{"compound": "thermal (plasma-free) ALD of W on W(110), WOCl4 + (CH3)3CNH2 chemistry", "system": "doses: 10 Pa for 2 s then 100 Pa for 10 s, with 5 s purges", "method": "a mean-field microkinetic model on r2SCAN+rVV10//rev-vdW-DF2 (worse than guessing on published processes)", "remark": "this model missed its lab check; no growth of W; that may be false, as this functional puts deposition too far uphill", "net W deposition per ALD cycle at 100 °C [atoms/nm²]": 0.00}